Calculated properties

An O atom (bonded to 1 In, 2 Ga and 1 Zn; 3.99 Å from the defect) at interstitial H (charge +1; as a hydroxyl; nearest metals Zn at 2.4 Å, Zn at 2.4 Å, Zn at 2.4 Å, Ga at 2.4 Å and In at 2.7 Å) in amorphous InGaZnO4 of low density (5.53 g/cm³) was studied in r2SCAN (remark: not checked against measurements; a learned potential made the glass; without the cell's charged background, about 0.2 eV higher per unit of positive charge; with the core hole its sign may differ), where its initial-state O 1s binding-energy shift (relative to its element's mean in the defect-free film) equals 0.20 eV and its initial-state O 1s binding-energy shift (relative to the same atom without the defect) equals 0.05 eV.